Computed values

monoclinic HfO2 (P21/c), Pd on Hf's site, net spin 2 μB at charge +2 and 1 μB at charge +1 by DD-r2SCAN (remark: the host also self-traps holes; such values missed their lab check) → vertical photoionization energy for hole emission from charge state +2 1.75 eV